Computed values

* MgB2O(OH)6 [P42/n]: DFT-r2SCAN bandgap pressure coefficient αP 100 meV/GPa, theoretical bandgap volume deformation potential αV -5.65 eV, theoretical derivative of the smallest direct gap with respect to ln V -5.92 eV, modulus of hydrostatic compression 56.3 GPa
* SnO2 [Pbcn]: DFT-r2SCAN bandgap pressure coefficient αP 62.9 meV/GPa, theoretical bandgap volume deformation potential αV -12.2 eV, theoretical derivative of the smallest direct gap with respect to ln V -12.3 eV, modulus of hydrostatic compression 194 GPa; vs observed: SnO2 (P42/mnm): bulk modulus = 205 GPa
* Co2Sn3Se3 [R-3]: DFT-r2SCAN bandgap pressure coefficient αP 21.4 meV/GPa, theoretical bandgap volume deformation potential αV -1.94 eV, theoretical derivative of the smallest direct gap with respect to ln V -2.11 eV, modulus of hydrostatic compression 90.6 GPa
* pyrochlore Dy2Tc2O7: DFT-r2SCAN (remark: 4f levels left out; 4f moments left out) bandgap pressure coefficient αP -7.1 meV/GPa, theoretical bandgap volume deformation potential αV 1.46 eV, theoretical derivative of the smallest direct gap with respect to ln V 2.11 eV, logarithmic volume derivative of the magnetic moment 0.22, modulus of hydrostatic compression 207 GPa
* SrGeO2S [Cmcm]: DFT-r2SCAN bandgap pressure coefficient αP 62.1 meV/GPa, theoretical bandgap volume deformation potential αV -3.39 eV, theoretical derivative of the smallest direct gap with respect to ln V -3.39 eV, modulus of hydrostatic compression 54.6 GPa
* DyWB4 [Pbam]: DFT-r2SCAN (remark: 4f levels left out) bandgap pressure coefficient αP -6.0 meV/GPa, theoretical bandgap volume deformation potential αV 1.40 eV, theoretical derivative of the smallest direct gap with respect to ln V 0.65 eV, modulus of hydrostatic compression 232 GPa
* KAlMo2O8 [P-3m1]: DFT-r2SCAN bandgap pressure coefficient αP 3.7 meV/GPa, theoretical bandgap volume deformation potential αV -0.13 eV, theoretical derivative of the smallest direct gap with respect to ln V -0.13 eV, modulus of hydrostatic compression 34.3 GPa
* K2TcCl6 [Fm-3m]: r2SCAN+rVV10 bandgap pressure coefficient αP -85.5 meV/GPa, theoretical bandgap volume deformation potential αV 1.78 eV, theoretical derivative of the smallest direct gap with respect to ln V 1.40 eV, logarithmic volume derivative of the magnetic moment 0.09, modulus of hydrostatic compression 20.8 GPa
* C4H12Si [Pnma]: r2SCAN+rVV10 bandgap pressure coefficient αP 315 meV/GPa, theoretical bandgap volume deformation potential αV -2.02 eV, theoretical derivative of the smallest direct gap with respect to ln V -2.02 eV, modulus of hydrostatic compression 6.4 GPa
* Sc2Zr8O19 [P-4m2]: DFT-r2SCAN bandgap pressure coefficient αP -11.2 meV/GPa, theoretical bandgap volume deformation potential αV 2.28 eV, theoretical derivative of the smallest direct gap with respect to ln V 3.80 eV, modulus of hydrostatic compression 203 GPa
* ordered Hg0.5Zn0.5S [P-4m2]: DFT-r2SCAN bandgap pressure coefficient αP 34.4 meV/GPa, theoretical bandgap volume deformation potential αV -2.34 eV, theoretical derivative of the smallest direct gap with respect to ln V -2.34 eV, modulus of hydrostatic compression 68.0 GPa
* NiO2 [R-3m]: r2SCAN+U+rVV10 bandgap pressure coefficient αP -54.0 meV/GPa, theoretical bandgap volume deformation potential αV 2.58 eV, theoretical derivative of the smallest direct gap with respect to ln V 1.76 eV, modulus of hydrostatic compression 47.9 GPa
* CsOH·3H2O [P21/c]: r2SCAN+rVV10 bandgap pressure coefficient αP 232 meV/GPa, theoretical bandgap volume deformation potential αV -4.75 eV, theoretical derivative of the smallest direct gap with respect to ln V -4.75 eV, modulus of hydrostatic compression 20.5 GPa
* CuGaF6 [R-3]: DFT-r2SCAN bandgap pressure coefficient αP 29.3 meV/GPa, theoretical bandgap volume deformation potential αV -1.39 eV, theoretical derivative of the smallest direct gap with respect to ln V -1.35 eV, logarithmic volume derivative of the magnetic moment -0.08, modulus of hydrostatic compression 47.4 GPa
* Lu(SeO3)F [P21/m]: DFT-r2SCAN bandgap pressure coefficient αP -110 meV/GPa, theoretical bandgap volume deformation potential αV 7.42 eV, theoretical derivative of the smallest direct gap with respect to ln V 6.32 eV, modulus of hydrostatic compression 67.1 GPa
* Ba(ClO4)2 [Fddd]: DFT-r2SCAN bandgap pressure coefficient αP 104 meV/GPa, theoretical bandgap volume deformation potential αV -4.19 eV, theoretical derivative of the smallest direct gap with respect to ln V -4.19 eV, modulus of hydrostatic compression 40.2 GPa
* SmN [Fm-3m]: DFT-r2SCAN (remark: 4f levels left out) bandgap pressure coefficient αP -12.9 meV/GPa, theoretical bandgap volume deformation potential αV 2.03 eV, theoretical derivative of the smallest direct gap with respect to ln V 3.14 eV, modulus of hydrostatic compression 158 GPa
* BaCo(CO3)F2 [P63]: r2SCAN+U bandgap pressure coefficient αP -15.7 meV/GPa, theoretical bandgap volume deformation potential αV 1.00 eV, theoretical derivative of the smallest direct gap with respect to ln V 0.83 eV, logarithmic volume derivative of the magnetic moment 0.02, modulus of hydrostatic compression 63.7 GPa
* SrSeO4 [Cmcm]: DFT-r2SCAN bandgap pressure coefficient αP 32.8 meV/GPa, theoretical bandgap volume deformation potential αV -1.70 eV, theoretical derivative of the smallest direct gap with respect to ln V -2.17 eV, modulus of hydrostatic compression 51.8 GPa
* Be2Si2As3P [C2]: DFT-r2SCAN bandgap pressure coefficient αP -27.1 meV/GPa, theoretical bandgap volume deformation potential αV 2.38 eV, theoretical derivative of the smallest direct gap with respect to ln V 2.31 eV, modulus of hydrostatic compression 87.7 GPa
* Mg(H2SO4)2(HSO4)2 [P21/c]: r2SCAN+rVV10 bandgap pressure coefficient αP 108 meV/GPa, theoretical bandgap volume deformation potential αV -2.19 eV, theoretical derivative of the smallest direct gap with respect to ln V -2.19 eV, modulus of hydrostatic compression 20.3 GPa
* Tl3Ce2YSe6 [C2/m]: r2SCAN+rVV10 bandgap pressure coefficient αP -20.4 meV/GPa, theoretical bandgap volume deformation potential αV 0.87 eV, theoretical derivative of the smallest direct gap with respect to ln V 0.89 eV, modulus of hydrostatic compression 42.8 GPa
* Sr3TiVO7 [I4mm]: r2SCAN+U bandgap pressure coefficient αP -15.5 meV/GPa, theoretical bandgap volume deformation potential αV 2.33 eV, theoretical derivative of the smallest direct gap with respect to ln V 2.38 eV, logarithmic volume derivative of the magnetic moment 0.55, modulus of hydrostatic compression 150 GPa
* Cs4RuO4 [C2/m]: r2SCAN+rVV10 bandgap pressure coefficient αP 4.6 meV/GPa, theoretical bandgap volume deformation potential αV -0.14 eV, theoretical derivative of the smallest direct gap with respect to ln V -0.37 eV, logarithmic volume derivative of the magnetic moment 0.08, modulus of hydrostatic compression 30.3 GPa
* AgAl5Se8 [P-42m]: r2SCAN+rVV10 bandgap pressure coefficient αP 50.1 meV/GPa, theoretical bandgap volume deformation potential αV -2.02 eV, theoretical derivative of the smallest direct gap with respect to ln V -2.15 eV, modulus of hydrostatic compression 40.3 GPa
* Pd(AsF6)2 [P-1]: r2SCAN+rVV10 bandgap pressure coefficient αP 17.0 meV/GPa, theoretical bandgap volume deformation potential αV -0.47 eV, theoretical derivative of the smallest direct gap with respect to ln V -0.52 eV, logarithmic volume derivative of the magnetic moment -0.03, modulus of hydrostatic compression 27.4 GPa
* ZrSnO4 [C2/c]: DFT-r2SCAN bandgap pressure coefficient αP 29.3 meV/GPa, theoretical bandgap volume deformation potential αV -5.85 eV, modulus of hydrostatic compression 199 GPa
* CaIrVO6 [C2/c]: DFT-r2SCAN bandgap pressure coefficient αP -9.1 meV/GPa, theoretical bandgap volume deformation potential αV 1.01 eV, theoretical derivative of the smallest direct gap with respect to ln V 0.74 eV, logarithmic volume derivative of the magnetic moment 0.13, modulus of hydrostatic compression 111 GPa
* Sr2InSbS5 [Cmc21]: r2SCAN+rVV10 bandgap pressure coefficient αP -5.5 meV/GPa, theoretical bandgap volume deformation potential αV 0.28 eV, theoretical derivative of the smallest direct gap with respect to ln V -0.27 eV, modulus of hydrostatic compression 50.3 GPa
* Sr3OS2 [P-3m1]: DFT-r2SCAN bandgap pressure coefficient αP -34.5 meV/GPa, theoretical bandgap volume deformation potential αV 2.09 eV, theoretical derivative of the smallest direct gap with respect to ln V 1.94 eV, modulus of hydrostatic compression 60.5 GPa
* BiGaO3 [Cm]: DFT-r2SCAN bandgap pressure coefficient αP -33.6 meV/GPa, theoretical bandgap volume deformation potential αV 2.79 eV, theoretical derivative of the smallest direct gap with respect to ln V 2.60 eV, modulus of hydrostatic compression 82.9 GPa
* TlAlO2 [Fd-3m]: DFT-r2SCAN bandgap pressure coefficient αP 18.1 meV/GPa, theoretical bandgap volume deformation potential αV -1.93 eV, theoretical derivative of the smallest direct gap with respect to ln V -2.37 eV, modulus of hydrostatic compression 107 GPa